| Formula | Space group | System | Functional | Remark | Result | experiment |
|---|---|---|---|---|---|---|
| CoMnN2 | R3m | (11-20) surface, 4.5 Å film | PBEsol | doubtful | nearest-neighbor distance averaged over all atoms 1.751 angstrom; film thickness (nucleus to nucleus) 3.217 angstrom; minimum distance between any two atoms 1.681 angstrom | - |
| (0001) hexagonal GeO2 surface | - | 9.6 Å thin film | PET-MAD-S 1.6 (machine-learned potential) | - | surface formation energy 0.66 J m⁻² | - |
| TiO2(B) | C2/m | (001) surface, 12.5 Å film | LDA | - | CBM depth below vacuum 4.83 eV | TiO2 (rutile, P42/mnm): electron affinity = 3.9 eV (approximate) |
| graphite (C) | P6_3/mmc | neutral C self-interstitial (C_{i}), 48-atom supercell | rev-vdW-DF2 | - | theoretical HOMO-LUMO energy gap ΔEHL 0.000 eV | - |
| Hf3Zr2TiN6 | P2/m | - | r2SCAN | doubtful: it includes the strain energy of another functional's geometry | ΔH_mix relative to HfTiN2 (P2/m) and HfZrN2 (P2/m) 15.85 meV atom⁻¹ | - |
| K2NaCl3 | P-3m1 | O-for-Cl substitution (OCl) (next to 6 K), substituted fraction x = 1/12 | PBEsol | - | lattice constant a 4.205 angstrom; lattice parameter c 10.47 angstrom; mean dopant–neighbour distance over the 6 closest atoms 2.919 angstrom; volume change per atom -2.767 % | - |
| Mg3Cd3SeTe5 | Cm | - | PBEsol | - | mean atomic volume 32.6 Å^3/atom | - |
| Hf3SSe5 | P3m1 | As-for-Se substitution (AsSe) (site 4 of 5), x_As = 20% | LDA | - | theoretical HOMO-LUMO energy gap ΔEHL 0.000 eV | - |